According to r2SCAN meta-GGA, Y2Ag2Ga in Cmmm, no. 65 has a formation energy from the elements of -0.41 eV/atom.
At the rVV10 level, In2Ga2STe3 in Pm, no. 6 shows a formation energy from the elements of -0.36 eV/atom.
According to HSE06 hybrid DFT, TiVTa2C4 in P2/m, no. 10 has a formation energy from the elements of -0.77 eV/atom.
According to HSE06 hybrid DFT, MoTa3Nb2C3 in P3m1 (remark: doubtful: it includes the strain energy of another functional's geometry) has a formation energy from the elements of -0.64 eV/atom.
At the r2SCAN meta-GGA level, Ba2MgAl7 in P-4m2, no. 115 shows a formation energy from the elements of -0.26 eV/atom.
According to HSE06 hybrid DFT, HfAg5 in P4/mmm, no. 123 has a formation energy from the elements of 0.07 eV/atom.
At the r²SCAN+SOC level, Zr3C2Si in P63/mmc shows a formation energy from the elements of -0.96 eV/atom.
At the r²SCAN+rVV10+SOC level, Cu4Zn2Si2SeS7 in Pm, no. 6 (remark: doubtful: it includes the strain energy of another functional's geometry) shows a formation energy from the elements of -0.69 eV/atom.
At the r2SCAN meta-GGA level, ZrPdSi in P-6m2, no. 187 shows a formation energy from the elements of -0.90 eV/atom.
According to WC, LiAgO2 in C2/m, no. 12 (remark: doubtful: it includes the strain energy of another functional's geometry) has a formation energy from the elements of -0.79 eV/atom.
According to HSE06 hybrid DFT, Ca4ZnO5 in I4, no. 79 has a formation energy from the elements of -2.64 eV/atom.
According to mBEEF, LiIrS2 in P-3m1, no. 164 has a formation energy from the elements of -0.78 eV/atom.
At the r2SCAN meta-GGA level, K2NaAg3Sb2 in R-3m, no. 166 shows a formation energy from the elements of -0.35 eV/atom.
According to MACE-MPA-0 (machine-learned potential), Ta2W3Ru4 in P-3m1, no. 164 has a formation energy from the elements of 0.01 eV/atom.
According to DFT-LDA, Zr3FeZn2 in P4/mmm, no. 123 (remark: doubtful: it includes the strain energy of another functional's geometry) has a formation energy from the elements of -0.26 eV/atom.
At the HSE06 hybrid DFT level, KLuO2 in P63/mmc, no. 194 shows a formation energy from the elements of -2.83 eV/atom.